non-polar orthorhombic (Pbcn) HfO2 with Ba on 3.12% of the cation sites and compensating vacancies on 1.56% of the O sites, clamped to the polar phase's (001) plane at 0% biaxial strain, in its own lowest orientation, one quasi-random Hf31BaO63 cell
functional: HSE06 on r²SCAN+rVV10 geometries
remark: not checked against measurements
highest occupied level relative to that of the polar Pca2_1 film, aligned at the anions: -0.27 eV
CBM relative to the polar Pca21 film's CBM, anion-aligned: -0.25 eV